1. Cu7Ag (space group Cmmm): r2SCAN meta-GGA elastic tensor component C11 213 GPa, elastic tensor component C12 147 GPa, elastic tensor component C13 94.7 GPa, elastic tensor component C22 170 GPa, elastic tensor component C23 137 GPa, elastic tensor component C33 232 GPa
2. YTiS3 (space group Pnma): r2SCAN meta-GGA elastic tensor component C11 177 GPa, elastic tensor component C12 60.2 GPa, elastic tensor component C13 65.5 GPa, elastic tensor component C22 147 GPa, elastic tensor component C23 45.4 GPa, elastic tensor component C33 125 GPa
3. inverse spinel Mg2SnO4 (space group Imma): GW (G0W0@r2SCAN) calculated electronic band gap 5.49 eV
4. Mn3O2F4 (space group P42/mnm): r2SCAN+U effective hole mass parallel to the ab plane 6.3 m0, hole mass parallel to the c-axis 3.5 m0
5. NaCd2Zn2P3 (space group R-3m): r2SCAN meta-GGA V/N 20.9 A^3/atom
6. Fe2Si2O7 (space group P21/c): r2SCAN+U shifted to the HSE06 gap refractive index along the b axis at 589 nm 1.69, refractive index at 589 nm for light polarized along c 1.70, refractive index at 589 nm normal to the bc plane 1.73
7. half-Heusler TiPdSb: r2SCAN meta-GGA absorption cross section per particle volume (C_abs/V) for a small sphere immersed in water, 400 to 700 nm 8.5 μm²/μm³, absorption cross section per particle volume (C_abs/V) for a small sphere immersed in water, 700 to 1350 nm 3.2 μm²/μm³
8. NbWAl6 (space group P4/mmm): r2SCAN meta-GGA average net Bader charge per Nb atom -0.64 e, average net Bader charge per W atom -3.71 e, average net Bader charge per Al atom 0.73 e
9. CaMg2Cu9 (space group P63/mmc): r2SCAN meta-GGA L* 87, a* (CIELAB colour) 3, b* 7, C* 7
10. K2Zr(C2O4)3·2H2O (space group C2/c): r2SCAN+rVV10 H–O nearest-neighbor distance 0.97 angstrom, C–O nearest-neighbor distance 1.22 angstrom, Zr–O nearest-neighbor distance 2.12 angstrom, K–O nearest-neighbor distance 2.72 angstrom
11. Ac3FeO6 (space group Cmc21): r2SCAN+U VBM offset between the two spin channels 0.37 eV, conduction band edge splitting ΔEc between spin channels 0.50 eV
12. Ni2Ga2Sn (space group P-3m1): r2SCAN meta-GGA shear modulus G 52.7 GPa, Young's modulus E 138 GPa, Poisson's ratio 0.31, crystallographic density Dx 8.22 g/cm3, bulk modulus (K) 123 GPa, universal anisotropy index A^U 0.35
13. ZrTi3N (space group Pm-3m): r2SCAN meta-GGA elastic tensor component C11 218 GPa, elastic tensor component C12 121 GPa, elastic tensor component C44 88.0 GPa
14. C6H11N2O4P (space group P-1): r2SCAN + SOC r²SCAN energy gap with spin-orbit interaction 4.07 eV
15. Ta6CrAl (space group Pm-3): r2SCAN meta-GGA DOS(EF) (with SOC) 0.74 per eV per atom, cohesive energy including spin-orbit coupling 6.59 eV/atom
16. Li2Ba2ThS5 (space group C2/m): r2SCAN+rVV10 shifted to the HSE06 gap RI (long-wavelength limit) 2.24, high-frequency dielectric constant 5.00, n at 589 nm 2.34, long-wavelength birefringence 0.092, birefringence at 589 nm 0.106, Abbe number 16
17. ZnIn2Se2S2 (space group P1): r2SCAN+rVV10 valence-band separation Ev1 − Ev2 0.06 eV
18. MgHgSe2 (space group P3m1): r2SCAN+rVV10 V/N 24.6 A^3/atom
19. Ti2MnIr2CuAl2 (space group P-4m2): r2SCAN meta-GGA formation energy -0.76 eV/atom
20. Ag3MnF6 (space group P21/c): r2SCAN+U V/N 13.8 A^3/atom
21. MnFeN2 (space group I-42d): HSE06 hybrid DFT calculated electronic band gap 0.00 eV
22. Na2CeSnSe4 (space group P2/m): r2SCAN+rVV10 magnetic moment per atom 0.10 μB per atom
23. Ca2La2Pd3 (space group R-3m): r2SCAN meta-GGA Ca-3d N(EF) per eV per Ca atom 0.47, La-5d N(EF) per eV per La atom 1.00, La-4f N(EF) per eV per La atom 0.10, Pd-4d N(EF) per eV per Pd atom 0.12
24. YMo2Ge2C (space group P4/mmm): r2SCAN meta-GGA interband imaginary permittivity ε″ at 0.5 eV 35, interband imaginary permittivity ε″ at 0.75 eV 32, interband imaginary permittivity ε″ at 1 eV 30, interband imaginary permittivity ε″ at 1.25 eV 25, interband imaginary permittivity ε″ at 1.5 eV 23, interband imaginary permittivity ε″ at 2 eV 24
25. HgZrTeO6 (space group P-31c): r2SCAN meta-GGA V/N 13.6 A^3/atom
26. CrNi3Rh12 (space group P4/mmm): r2SCAN meta-GGA principal EFG component Vzz at the Cr site -0.38 ×10²¹ V/m², (Vxx − Vyy)/Vzz at the Cr site 0.00, absolute value of the nuclear quadrupole coupling constant of chromium 1.37 MHz, position of the highest-frequency peak in the chromium NQR spectrum 0.686 MHz
27. Ba4MnSn3O12 (space group Im-3m): r2SCAN+U dE_g/dP 51.6 meV/GPa, calculated ∂Eg/∂(ln V) -8.25 eV, logarithmic volume derivative of the magnetic moment 0.89, bulk modulus (K) 160 GPa
28. CaLaCu4 (space group Immm): r2SCAN meta-GGA principal EFG component Vzz at the Ca site 1.20 ×10²¹ V/m², (Vxx − Vyy)/Vzz at the Ca site 0.72, absolute value of the nuclear quadrupole coupling constant of calcium 1.19 MHz, position of the highest-frequency peak in the calcium NQR spectrum 0.240 MHz, principal EFG component Vzz at the La site 3.76 ×10²¹ V/m², (Vxx − Vyy)/Vzz at the La site 0.71
29. CdSO4·H2O (space group P21/c): r2SCAN meta-GGA hole effective mass along b 1.9 m0, mh* (11° from c) 3.0 m0, valence-band hole effective mass at an angle of 11° to the reciprocal axis a* 5.2 m0
30. ZrTi5 (space group C2/c): r2SCAN meta-GGA elastic tensor component C11 188 GPa, elastic tensor component C12 56.9 GPa, elastic tensor component C13 85.6 GPa, elastic tensor component C22 170 GPa, elastic tensor component C23 55.6 GPa, elastic tensor component C33 174 GPa
31. C12H10Cl2HgN2O4 (space group P-1): r2SCAN + SOC spin-splitting energy ΔE (VB) 0.00 meV, valence-band spin-splitting strength αv 0.00 eV Å, spin splitting of the conduction band 0.00 meV, SOC-induced spin-splitting parameter α (conduction band) 0.00 eV Å
32. La3ScO6 (space group R-3): HSE06 hybrid DFT calculated electronic band gap 5.64 eV